## Au₂CrPd [No. 123], neutral palladium vacancy, supercell size: 32 atoms
r2SCAN meta-GGA results
near-Fermi-level density of states (DOS, window half-width ≈ 0.4 eV): 0.583 states/eV per atom
spin polarization around the Fermi energy: 72.42 %
net spin magnetic moment per cell: 34.11 μB
maximum spin magnetic moment on a single atom: 3.849 μB

## Te₄Ti₅ [No. 87], cobalt on the titanium site (7-fold site), sublattice concentration 1/15
DFT (PBEsol) results
near-Fermi-level density of states (DOS, window half-width ≈ 0.4 eV): 0.897 states/eV per atom

## BaCaCu2Si2 [P-3m1]
DFT (PBEsol) results
near-Fermi-level density of states (DOS, window half-width ≈ 0.4 eV): 0.606 states/eV per atom

## La6Bi2AsTe3 [P-1], Ge substituting for Bi, 1 in 6
DFT (PBEsol) results
near-Fermi-level density of states (DOS, window half-width ≈ 0.4 eV): 0.434 states/eV per atom

## cobalt distannide [No. 140]
HSE06 hybrid DFT results
near-Fermi-level density of states (DOS, window half-width ≈ 0.4 eV): 0.319 states/eV per atom

## rock-salt titanium(III) nitride
r2SCAN meta-GGA results
near-Fermi-level density of states (DOS, window half-width ≈ 0.4 eV): 0.409 states/eV per atom

## Nb₂VW [No. 123]
r2SCAN+SOC results
remark: not the ground state; doubtful
near-Fermi-level density of states (DOS, window half-width ≈ 0.4 eV): 1.213 states/eV per atom

## Co2FeSi [Fm-3m], Pt substituting for Fe, 12.5% Pt
DFT-LDA results
near-Fermi-level density of states (DOS, window half-width ≈ 0.4 eV): 1.144 states/eV per atom
spin polarization around the Fermi energy: -61.50 %
net spin magnetic moment per cell: 35.99 μB
maximum spin magnetic moment on a single atom: 2.578 μB

## Fe₄InTa [No. 216]
WC results
near-Fermi-level density of states (DOS, window half-width ≈ 0.4 eV): 0.743 states/eV per atom
spin polarization around the Fermi energy: -1.65 %
maximum spin magnetic moment on a single atom: 1.847 μB

## Al₃AsN₂ [No. 186], magnesium on the aluminum site (next to 4 N), sublattice concentration 1/24
r2SCAN+SOC results
near-Fermi-level density of states (DOS, window half-width ≈ 0.4 eV): 0.069 states/eV per atom

## gamma-brass Ag₉In₄
r2SCAN meta-GGA results
near-Fermi-level density of states (DOS, window half-width ≈ 0.4 eV): 0.215 states/eV per atom

## Cu₄MgPt [No. 216], indium on the magnesium site, sublattice concentration 1/4
HSE06 hybrid DFT results
near-Fermi-level density of states (DOS, window half-width ≈ 0.4 eV): 0.277 states/eV per atom

## FeNi₄Zn₃ [No. 123]
r2SCAN+rVV10 results
near-Fermi-level density of states (DOS, window half-width ≈ 0.4 eV): 0.471 states/eV per atom
spin polarization around the Fermi energy: -32.30 %
maximum spin magnetic moment on a single atom: 3.137 μB

## Ag₄HfMg₅ [No. 123], neutral silver vacancy (12-fold site), supercell size: 40 atoms
BEEF-vdW results
near-Fermi-level density of states (DOS, window half-width ≈ 0.4 eV): 0.472 states/eV per atom

## niobium(II) oxide [No. 221]
TPSS results
near-Fermi-level density of states (DOS, window half-width ≈ 0.4 eV): 0.407 states/eV per atom

## Hf₅Sb₂Sn [No. 15], aluminum on the tin site, sublattice concentration 1/4
HSE06 hybrid DFT results
near-Fermi-level density of states (DOS, window half-width ≈ 0.4 eV): 0.508 states/eV per atom

## AlAu₃Y₄ [No. 25]
MS-B86bl results
near-Fermi-level density of states (DOS, window half-width ≈ 0.4 eV): 0.820 states/eV per atom

## V5Pt4Pd [P4/mmm]
DFT (PBEsol) results
near-Fermi-level density of states (DOS, window half-width ≈ 0.4 eV): 0.858 states/eV per atom

## AlB2-type tantalum diboride
vdW-DF3-opt2 results
near-Fermi-level density of states (DOS, window half-width ≈ 0.4 eV): 0.325 states/eV per atom

## C15 Os₂Th, neutral osmium vacancy, supercell size: 24 atoms
vdW-DF-cx results
near-Fermi-level density of states (DOS, window half-width ≈ 0.4 eV): 1.036 states/eV per atom

## Mo₅Nb₂Ti [No. 139], hafnium on the titanium site, sublattice concentration 1/4
BEEF-vdW results
near-Fermi-level density of states (DOS, window half-width ≈ 0.4 eV): 0.795 states/eV per atom

## MnRh3Ga2 [P-3m1], neutral Mn-on-Rh antisite (next to 6 Ga and 2 Mn), 36-atom cell
DFT (PBEsol) results
near-Fermi-level density of states (DOS, window half-width ≈ 0.4 eV): 0.415 states/eV per atom
spin polarization around the Fermi energy: 12.14 %
net spin magnetic moment per cell: 29.42 μB
maximum spin magnetic moment on a single atom: 3.637 μB

## NbS [P3m1], Ni substituting for Nb, 1 in 18
r2SCAN+rVV10 results
near-Fermi-level density of states (DOS, window half-width ≈ 0.4 eV): 0.521 states/eV per atom

## ordered SrPd₂As₁.₅Sb₀.₅ [No. 115], neutral strontium vacancy, supercell size: 30 atoms
DFT (PBEsol) results
near-Fermi-level density of states (DOS, window half-width ≈ 0.4 eV): 0.526 states/eV per atom